{"compound": "ilmenite NaSbO3", "space_group": "R-3", "method": "DFT (r2SCAN)", "formation enthalpy [eV per atom]": -1.79}
{"compound": "hexagonal Sc6OsBi2", "space_group": "P-62m", "method": "DFT (r2SCAN)", "formation enthalpy [eV per atom]": -0.61}
{"compound": "tetragonal AgCuCdGeSe4", "space_group": "I-4", "method": "HSE06+D3", "formation enthalpy [eV per atom]": -0.38}
{"compound": "triclinic La4Ti5Te3O24", "space_group": "P1", "method": "r2SCANh", "formation enthalpy [eV per atom]": -2.86}
{"compound": "hexagonal Sc3CuAl3Si2", "space_group": "P-62m", "method": "DFT (r2SCAN)", "formation enthalpy [eV per atom]": -0.66}
{"compound": "NiIr2", "space_group": "Immm", "method": "DFT (r2SCAN)", "formation enthalpy [eV per atom]": -0.01}
{"compound": "tetragonal Zr2PdSb3", "space_group": "P-4m2", "method": "rev-vdW-DF2", "formation enthalpy [eV per atom]": -0.62}
{"compound": "cubic W4Ni2C", "space_group": "Fd-3m", "method": "DFT (r2SCAN)", "formation enthalpy [eV per atom]": -0.07}
{"compound": "tetragonal Pd9ZnSb2", "space_group": "P4/mmm", "method": "DFT (r2SCAN)", "formation enthalpy [eV per atom]": -0.39}
{"compound": "tetragonal Cs3P7", "space_group": "P41", "method": "DFT (r2SCAN)", "formation enthalpy [eV per atom]": -0.56}
{"compound": "monoclinic TiNb2C3", "space_group": "C2/m", "method": "DFT (PBEsol)", "formation enthalpy [eV per atom]": -0.74}
{"compound": "triclinic scandium digermanate", "space_group": "P-1", "method": "DFT (r2SCAN)", "formation enthalpy [eV per atom]": -2.68}
{"compound": "AgCdAlTe3", "space_group": "Cm", "method": "r2SCANh", "formation enthalpy [eV per atom]": -0.51}
{"compound": "monoclinic Cd2Ni3O8", "space_group": "C2/m", "method": "r2SCAN+U", "formation enthalpy [eV per atom]": -0.95}
{"compound": "tetragonal Mn2Co4GaGe", "space_group": "P4/mmm", "method": "DFT (r2SCAN)", "formation enthalpy [eV per atom]": -0.26}
{"compound": "Ca6HfO8", "space_group": "Fm-3m", "method": "DFT (r2SCAN)", "formation enthalpy [eV per atom]": -3.35}
{"compound": "monoclinic Mg2NbN3", "space_group": "C2/c", "method": "hybrid DFT (HSE06)", "formation enthalpy [eV per atom]": -1.10}
{"compound": "cubic VFe", "space_group": "Fd-3m", "method": "DFT (r2SCAN)", "formation enthalpy [eV per atom]": -0.08}
{"compound": "Cd5SeS4", "space_group": "R3m", "method": "DFT (r2SCAN)", "formation enthalpy [eV per atom]": -0.80}
{"compound": "orthorhombic Hf7B6CN2", "space_group": "Cmmm", "method": "DFT (r2SCAN)", "formation enthalpy [eV per atom]": -1.20}
{"compound": "monoclinic Ge5Te6", "space_group": "C2/m", "method": "DFT (r2SCAN)", "formation enthalpy [eV per atom]": 0.01}
{"compound": "orthorhombic Ca2NiGaO5", "space_group": "Ima2", "method": "DFT (r2SCAN)", "formation enthalpy [eV per atom]": -2.34}
{"compound": "CuInTe2", "space_group": "I-42d", "method": "r2SCAN+rVV10", "formation enthalpy [eV per atom]": -0.33, "experimental value": "formation enthalpy -107.1 kJ/mol"}
{"compound": "orthorhombic MgSn2O3", "space_group": "Cmcm", "method": "r2SCAN+rVV10", "formation enthalpy [eV per atom]": -1.86}